{"compound": "CdHg2Se2Te", "space_group": "No. 36", "method": "derived from HSE06, and from the study of doping limits (r²SCAN+rVV10, against HSE06's band edges)", "doping-limit window width [eV]": 1.11}
{"compound": "Mg7Be16N15", "space_group": "C2/m", "method": "SCAN", "magnetization M [Bohr magnetons per atom]": 0.0}
{"compound": "Tc2Y", "space_group": "No. 227", "method": "r2SCAN meta-GGA", "magnetization M [Bohr magnetons per atom]": 0.0}
{"compound": "NdNiSi (001) surface", "space_group": "No. 129", "system": "no spin", "method": "r²SCAN+rVV10", "electron work function [eV]": 2.5}
{"compound": "AgAuGaInO4", "space_group": "No. 10", "method": "HSE06 hybrid DFT", "volume [Å3/atom]": 13}
{"compound": "CoNa3Pt2Sn3", "space_group": "No. 189", "method": "r²SCAN+rVV10", "magnetization M [Bohr magnetons per atom]": 0.0}
{"compound": "MoO6TeZn (001) surface", "space_group": "No. 18", "method": "r²SCAN+rVV10", "valence band maximum below the vacuum level [eV]": 8.1}
{"compound": "Cu3Mn2Pt2", "space_group": "No. 12", "method": "r2SCAN meta-GGA", "formation energy from the elements [eV/atom]": -0.3}